Simulation summary

* glassy InGaZnO₄, O atom (of a hydroxyl; neighbours Zn at 1.91 Å (which has 4 O), Ga at 2.13 Å (5 O), In at 2.31 Å (6 O); H at 0.979 Å; 0.98 Å from the defect) at interstitial H (charge +1; as a hydroxyl; nearest metals Zn at 2.2 Å, In at 2.5 Å, In at 2.6 Å, Ga at 2.6 Å and In at 2.7 Å), spectral broadening 1 eV, measured ZnO peak used as the energy calibration standard: LAK with a full core hole on r2SCAN geometries (remark: such values missed their lab check; a learned potential made the glass) photon energy at which the O K-edge absorption cross section first reaches 0.25 Mb 533.87 eV, center of gravity of the O K-edge absorption from 528 to 548 eV 539.31 eV, energy position E_max of the only O K-edge XAS maximum 536.4 eV